Simulation summary

At the PBEsol level, K2PtS2 (space group Immm) (+3% biaxial strain in the (010) plane) shows a lowest optical phonon frequency at Γ (imaginary shown as negative) of 82.45 cm⁻¹, an average ε_∞ of 5.679 and a n_∞ (orientational average) of 2.383. According to MACE-MPA-0 (machine-learned potential), Ag2CdGeSeTe3 (space group Cm) (+2% uniaxial strain along [100], other dimensions held) has a lowest optical phonon frequency at Γ (imaginary shown as negative) of 32.66 cm⁻¹. When As2O3 (claudetite) at ambient pressure is measured, the refractive index is 1.92 (biaxial crystal). When As2O3 (claudetite, P21/c) at ambient pressure is measured, the size of the birefringence is 0.14 (greatest minus least index). At the PBEsol level, diarsenic trioxide (space group P31c) (at 7.5 GPa) shows a lowest optical phonon frequency at Γ (imaginary shown as negative) of 86.71 cm⁻¹, an average ε_∞ of 6.172, a n_∞ (orientational average) of 2.484 and a Δn (n_e − n_o) of 0.187. According to LDA, 1T-silicon ditelluride (space group P-3m1) (+2% uniaxial strain along [11-20]) has a lowest optical phonon frequency at Γ (imaginary shown as negative) of 82.95 cm⁻¹. At the PET-OMat-S+D3(BJ) (machine-learned potential) level, bismuthinite (bismuth trisulfide) (space group Pnma) (+2.4% shear strain between [010] and [100]) shows a lowest optical phonon frequency at Γ (imaginary shown as negative) of 25.31 cm⁻¹. According to PET-MAD-S 1.6 (machine-learned potential), Mg3Hg2Te5 (space group R3m) has a lowest optical phonon frequency at Γ (imaginary shown as negative) of 15.13 cm⁻¹. According to MACE-MPA-0 (machine-learned potential), Sr6AlFeO2 (space group Fm-3m) (-1.5% uniaxial strain along [111]) has a lowest optical phonon frequency at Γ (imaginary shown as negative) of -34.51 cm⁻¹. At the SevenNet-0 (machine-learned potential) level, Mg6CdO7 (space group I4/mmm) shows a lowest optical phonon frequency at Γ (imaginary shown as negative) of 77.11 cm⁻¹. According to PET-OMat-S (machine-learned potential), ordered Hf0.5Zr0.5Mn2 (space group F-43m) (+0.5% uniaxial strain along [110]) has a lowest optical phonon frequency at Γ (imaginary shown as negative) of 132.9 cm⁻¹. According to PET-MAD-S 1.6 (machine-learned potential), Sr2PdZnN (space group P4/mmm) has a lowest optical phonon frequency at Γ (imaginary shown as negative) of 53.42 cm⁻¹. At the LDA level, Sr2TeI2 (space group P-3m1) (-1% biaxial strain in the (0001) plane) shows a lowest optical phonon frequency at Γ (imaginary shown as negative) of 47.20 cm⁻¹. According to PBEsol, ordered Mg0.2Zn0.8S (space group R3m) (on the lattice of MgCd4S5) has a lowest optical phonon frequency at Γ (imaginary shown as negative) of 45.00 cm⁻¹. According to HSE06, SrMg2In (space group F-43m) has a lowest optical phonon frequency at Γ (imaginary shown as negative) of 108.1 cm⁻¹. According to MACE-MPA-0+D3(BJ) (machine-learned potential), kesterite CZGS (space group I-4) (+3% biaxial strain in the (110) plane) has a lowest optical phonon frequency at Γ (imaginary shown as negative) of 76.25 cm⁻¹. According to PET-OMat-S (machine-learned potential), MgTlBiCl6 (space group P312) has a lowest optical phonon frequency at Γ (imaginary shown as negative) of 31.34 cm⁻¹. At the r2SCAN level, Ag2Al2Se3Te (space group C2) (-2% biaxial strain in the (001) plane) shows a lowest optical phonon frequency at Γ (imaginary shown as negative) of 21.87 cm⁻¹, an average ε_∞ of 6.537 and a n_∞ (orientational average) of 2.557.